{"compound": "diamond(111), with one H on each top C atom, after adsorbing 2.3 H per nm²", "system": "reaction H(g) → H(surface), 0.88 nm² cell", "method": "RPBE//r2SCAN+rVV10", "remark": "r2SCAN+rVV10 missed its lab check on metals; a rebuilt layer, which a real surface needn't reach", "mean energy change of the reaction on going from zero to this coverage [eV]": -1.13}
{"compound": "Ge(111):Cl (one Cl atop each top-layer Ge atom) at an added Cl coverage of 6.4 per nm²", "system": "reaction Cl(g) → Cl(surface), 1.25 nm² cell", "method": "RPBE//r2SCAN+rVV10", "remark": "r2SCAN+rVV10 missed its lab check on metals; a rebuilt layer, which a real surface needn't reach", "mean energy change of the reaction on going from zero to this coverage [eV]": -2.22}
{"compound": "initially clean Ag(100) after adsorption of 24.1 F atoms per nm²", "system": "reaction F(g) → F(surface), 1.33 nm² cell", "method": "RPBE//r2SCAN+rVV10", "remark": "r2SCAN+rVV10 missed its lab check; a rebuilt layer, which a real surface needn't reach", "mean energy change of the reaction on going from zero to this coverage [eV]": -2.92}
{"compound": "initially clean Rh(111) after adsorption of 8.0 N atoms per nm²", "system": "reaction 1/2 N2(g) → N(surface), 0.75 nm² cell", "method": "r2SCAN+rVV10", "remark": "this method missed its lab check; r2SCAN+rVV10's magnetism here may be an artefact", "mean energy change of the reaction on going from zero to this coverage [eV]": -0.10, "ΔE_r averaged over the coverage interval starting at 5.4 nm⁻² and ending at this coverage [eV]": 0.60}
{"compound": "GaN(0001) with 75% of the surface Ga atoms terminated by OH and 25% by H2O, after adsorption of 3.8 HF/nm²", "system": "reaction HF(g) → HF(surface, split or whole), 1.05 nm² cell", "method": "RPBE//r2SCAN+rVV10", "remark": "not checked against measurements; a rebuilt layer, which a real surface needn't reach; the polar slab has an unscreened field; the starting surface has a lower form", "mean energy change of the reaction on going from zero to this coverage [eV]": -1.16, "ΔE_r averaged over the coverage interval starting at 1.9 nm⁻² and ending at this coverage [eV]": -0.80}
{"compound": "initially bare α-Al2O3(1-102), after replacing 1.6 O per nm² by S", "system": "reaction O(surface) + 1/2 S2(g) → S(surface) + 1/2 O2(g), 1.22 nm² cell", "method": "RPBE//r2SCAN+rVV10", "remark": "not checked against measurements", "mean energy change of the reaction on going from zero to this coverage [eV]": 2.22}